Relaxed structures from a DFT study of As on C's site next to interstitial H in C (Fd-3m)

They can include metastable forms and reference structures, such as a clean host or a free molecule. Learned potentials proposed many of the starting structures, and made any amorphous part.

A periodic cell (AsC215H), relaxed in HSE06:
217
Lattice="0 0 10.6793 0 -10.6793 0 10.6793 0 0" pbc="T T T"
C 4.108 -6.789 0.306
C 0.437 -10.24 0.441
C 4.008 -10.232 0.441
C 7.566 -10.24 0.441
C 2.217 -8.473 0.435
C 5.805 -8.474 0.438
C 9.313 -8.485 0.435
C 0.38 -6.744 0.4
C 7.566 -6.676 0.439
C 5.8 -4.888 0.446
C 9.346 -4.899 0.438
C 7.574 -3.11 0.444
C 4.062 -3.037 0.441
C 2.229 -1.319 0.447
C 5.809 -1.31 0.444
C 9.339 -1.329 0.445
C 0.43 -3.081 0.451
C 2.335 -4.455 0.554
C 6.685 -9.351 1.331
C 10.213 -9.363 1.331
C 3.112 -9.349 1.33
C 1.28 -7.614 1.326
C 4.924 -7.594 1.318
C 8.449 -7.57 1.328
C 6.684 -5.781 1.333
C 10.237 -5.79 1.313
As 3.12 -5.738 1.339
C 8.461 -4.003 1.332
C 3.131 -2.182 1.35
C 6.697 -2.204 1.337
C 10.224 -2.206 1.333
C 1.333 -0.439 1.336
C 4.905 -0.431 1.337
C 8.454 -0.443 1.333
C 1.328 -3.872 1.387
C 4.951 -3.949 1.351
C 2.223 -10.232 2.227
C 5.79 -10.227 2.225
C 9.336 -10.24 2.224
C 0.414 -8.484 2.22
C 4.001 -8.459 2.219
C 7.565 -8.454 2.222
C 5.797 -6.667 2.225
C 9.344 -6.675 2.217
C 0.449 -4.882 2.214
C 7.573 -4.89 2.225
C 5.823 -3.08 2.232
C 9.346 -3.108 2.223
C 0.443 -1.321 2.232
C 4.016 -1.31 2.234
C 7.575 -1.325 2.226
C 2.087 -6.789 2.326
C 2.223 -3.037 2.28
C 4.161 -4.769 2.38
C 1.326 -9.353 3.117
C 4.896 -9.339 3.115
C 8.451 -9.345 3.113
C 3.1 -7.594 3.143
C 6.678 -7.563 3.113
C 10.222 -7.569 3.113
C 1.293 -5.788 3.147
C 8.458 -5.783 3.111
C 6.695 -3.994 3.124
C 10.237 -3.999 3.112
C 4.906 -2.204 3.125
C 8.46 -2.219 3.117
C 3.118 -0.431 3.124
C 6.679 -0.438 3.116
C 10.23 -0.442 3.117
C 4.955 -5.762 3.174
C 3.132 -3.949 3.17
C 1.339 -2.181 3.152
C 0.44 -10.237 4.008
C 4.006 -10.227 4.009
C 7.564 -10.231 4.004
C 2.22 -8.474 4.024
C 9.337 -8.457 4.002
C 5.784 -8.449 4.003
C 0.417 -6.674 4.024
C 4.007 -6.667 4.016
C 7.568 -6.672 4.004
C 2.227 -4.888 4.019
C 5.825 -4.887 4.043
C 9.345 -4.891 4.004
C 0.448 -3.105 4.011
C 4.014 -3.08 4.041
C 7.575 -3.107 4.01
C 2.226 -1.31 4.027
C 5.792 -1.324 4.01
C 9.346 -1.333 4.006
C 3.112 -9.351 4.903
C 6.673 -9.342 4.892
C 10.229 -9.347 4.89
C 1.327 -7.568 4.899
C 4.895 -7.563 4.896
C 8.45 -7.566 4.89
C 3.115 -5.781 4.902
C 6.692 -5.78 4.91
C 10.22 -5.785 4.902
C 1.333 -4 4.901
C 4.906 -3.994 4.914
C 8.459 -4.001 4.896
C 3.119 -2.204 4.916
C 6.68 -2.22 4.898
C 10.234 -2.223 4.898
C 1.334 -0.439 4.904
C 4.898 -0.438 4.898
C 8.454 -0.444 4.894
C 2.222 -10.24 5.784
C 5.786 -10.231 5.783
C 9.342 -10.237 5.782
C 0.437 -8.462 5.778
C 4.004 -8.454 5.783
C 7.561 -8.455 5.78
C 2.22 -6.676 5.784
C 5.786 -6.672 5.787
C 9.333 -6.677 5.78
C 0.44 -4.895 5.785
C 4.007 -4.89 5.792
C 7.569 -4.894 5.787
C 2.226 -3.11 5.792
C 5.791 -3.107 5.794
C 9.346 -3.114 5.785
C 0.444 -1.337 5.787
C 4.008 -1.325 5.793
C 7.567 -1.333 5.785
C 1.33 -9.36 6.658
C 4.894 -9.345 6.669
C 8.45 -9.348 6.669
C 3.11 -7.57 6.668
C 6.671 -7.566 6.669
C 10.224 -7.573 6.661
C 1.328 -5.789 6.669
C 4.893 -5.783 6.677
C 8.444 -5.786 6.663
C 3.114 -4.003 6.679
C 6.678 -4.001 6.677
C 10.23 -4.007 6.673
C 1.334 -2.227 6.678
C 4.898 -2.219 6.679
C 8.456 -2.226 6.674
C 10.232 -0.451 6.672
C 3.115 -0.443 6.672
C 6.675 -0.444 6.673
C 2.217 -8.485 7.531
C 0.43 -6.691 7.539
C 9.321 -4.902 7.54
C 0.44 -10.243 7.556
C 4.006 -10.24 7.555
C 7.563 -10.237 7.56
C 5.783 -8.457 7.556
C 9.337 -8.462 7.556
C 3.998 -6.675 7.563
C 7.562 -6.677 7.551
C 2.219 -4.899 7.564
C 5.785 -4.891 7.564
C 0.445 -3.122 7.569
C 4.005 -3.108 7.565
C 7.567 -3.114 7.565
C 2.226 -1.329 7.558
C 5.788 -1.333 7.565
C 9.345 -1.34 7.563
C 3.113 -9.363 8.431
C 10.225 -9.36 8.443
C 6.672 -9.347 8.448
C 1.327 -7.618 8.4
C 4.894 -7.569 8.44
C 8.442 -7.573 8.442
C 6.683 -5.785 8.439
C 10.189 -5.792 8.407
C 8.454 -4.007 8.449
C 3.115 -2.206 8.442
C 1.332 -0.447 8.448
C 4.898 -0.442 8.449
C 3.094 -5.79 8.455
C 1.335 -4.021 8.46
C 4.894 -3.999 8.455
C 6.679 -2.223 8.453
C 10.236 -2.23 8.455
C 8.453 -0.451 8.45
C 2.223 -10.24 9.335
C 5.789 -10.237 9.338
C 9.337 -10.243 9.338
C 0.428 -8.482 9.326
C 4.002 -8.484 9.312
C 7.56 -8.462 9.335
C 2.182 -6.744 9.278
C 5.805 -6.674 9.315
C 9.32 -6.691 9.327
C 0.391 -4.95 9.289
C 3.995 -4.882 9.347
C 7.567 -4.895 9.338
C 2.232 -3.081 9.328
C 5.792 -3.105 9.346
C 9.35 -3.122 9.343
C 0.443 -1.332 9.341
C 4.014 -1.321 9.341
C 7.569 -1.337 9.342
C 1.114 -6.034 10.012
C 1.325 -9.358 10.223
C 4.898 -9.353 10.224
C 8.44 -9.36 10.228
C 3.108 -7.614 10.178
C 6.68 -7.568 10.224
C 10.181 -7.618 10.225
C 4.929 -5.788 10.191
C 8.451 -5.789 10.226
C 6.682 -4 10.231
C 10.241 -4.021 10.232
C 3.169 -3.872 10.225
C 1.334 -2.207 10.232
C 4.933 -2.181 10.237
C 8.46 -2.227 10.232
C 3.117 -0.439 10.231
C 6.685 -0.439 10.232
C 10.229 -0.447 10.229
H 1.693 -5.297 10.591
